Computed values

optB88-vdW gives Ga3AlN4 in Pmm2, #25 a theoretical band gap of 2.3 eV. As measured, Al0.25Ga0.75N (alloy, amorphous) has an optical gap of 4.1 eV (film, from transmission cutoff near 300 nm, UV-visible transmission).

PET-OMat-S (machine-learned potential) gives RbBiTe2 in R-3m (remark: without LO-TO splitting) a highest zone-center phonon frequency of 123 cm⁻¹.